formula, system, functional, remark, Bader net charge Q_ads [e], adsorption-induced work function change [eV], highest harmonic vibrational frequency of the adsorbate [1/cm]
atomic H adsorbed on Rh(211) precovered with 1.7 (Cp) per nm², 1.78 nm² cell, rev-vdW-DF2, the search may have missed a lower arrangement of the layer, -0.20, 0.04, 1292
CH3CH2I* on PhEt-covered Ru(0001) (1.3 PhEt nm⁻²), "1.59 nm² cell, PhEt: ethylbenzene", rev-vdW-DF2, -, 0.04, -0.34, 3037